V$_2$SiP$_2$S$_2$ (P$\bar{6}$m2) / r2SCAN / mean atomic volume 16.3 Å³/atom